When phosphorus incorporated on the oxygen sublattice (P$_{O}$) in baddeleyite-type HfO$_{2}$ (charge +2, spin 1/2, on the O site with 3 Hf at a mean 2.08 Å, about C1 symmetry, nucleus: Hf with 6 O at 2.03 to 2.27 Å and 1 P at 2.82 Å, 2.82 Å from the atom with the most spin) is calculated with PBEsol on HSE06 geometries (remark: this charge is never the stable one; the isotropic part lacks core polarization), the ¹⁷⁷Hf isotropic hyperfine parameter a$_{iso}$ is 51.3 MHz and the dipolar ¹⁷⁷Hf hyperfine coupling constant T (A∥ = a$_{iso}$ + 2T) is 8.37 MHz.

When a silicon vacancy (V$_{Si}$) in zircon-type HfO$_{4}$Si (charge -1, spin 1/2, about C1 symmetry, nucleus: Hf with 8 O at 1.97 to 2.40 Å, 3.2 Å from the atom with the most spin) is calculated with HSE06 hybrid DFT (remark: the isotropic part lacks core polarization), the ¹⁷⁷Hf isotropic hyperfine parameter a$_{iso}$ is -5.29 MHz and the dipolar ¹⁷⁷Hf hyperfine coupling constant T (A∥ = a$_{iso}$ + 2T) is -0.21 MHz.

We ran r²SCAN on HSE06 geometries on a fluorine–vacancy defect pair (F$_{O}$–V$_{O}$) in HfO$_{4}$Zr (space group Pc) (polar orthorhombic phase, Hf and Zr in alternate (001) planes, charge 0, spin 1/2, on the O site with 2 Hf and 1 Zr at a mean 2.11 Å and the O site with 2 Hf and 2 Zr at a mean 2.19 Å, about C1 symmetry, nucleus: Hf with 6 O at 2.07 to 2.38 Å, 3.27 Å from the atom with the most spin) (remark: hardly checked against measurements for such a metal; the orbital term is left out, and may be large; the isotropic part lacks core polarization) and found that its ¹⁷⁷Hf isotropic hyperfine parameter a$_{iso}$ is -7.33 MHz and its dipolar ¹⁷⁷Hf hyperfine coupling constant T (A∥ = a$_{iso}$ + 2T) is 3.10 MHz.